Task: estimate the DFT-r2SCAN result for a (110) thin film of GaZnMg4 (roughly 12 Å in thickness, outermost Ga sites occupied by In).
Answer: work function 3.87 eV

Task: estimate the DFT-r2SCAN result for tetragonal MgBa(110) [P4/mmm, tetragonal] (film thickness 12.2 Å).
Answer: work function 2.46 eV

Q: What does DFT-PBEsol give for trigonal Mo2Ti(10-10) [P-3m1, trigonal] (film thickness 7.6 Å)?
A: The work function is 4.12 eV.

Q: What does DFT (LDA) give for orthorhombic MoCrAs2(010) [Pmc2_1, orthorhombic] (film thickness 12.5 Å)?
A: The work function is 3.79 eV.

Task: estimate the r²SCAN+SOC result for hexagonal RhSc6As2(10-10) [P-62m, hexagonal] (film thickness 19.0 Å).
Answer: work function 2.94 eV

Q: What does DFT-r2SCAN give for rhombohedral Sn2Pd4MgSr(11-20) [R-3m, rhombohedral] (film thickness 11.3 Å)?
A: The work function is 3.92 eV.

Q: What does DFT-r2SCAN give for the (101) surface of Ta3W4 [I4/mmm] (9.5 Å film)?
A: The work function is 4.07 eV.

Task: estimate the N12 result for orthorhombic AlCr5(010) [Cmmm, orthorhombic] (film thickness 12.1 Å) (remark: doubtful).
Answer: work function 4.47 eV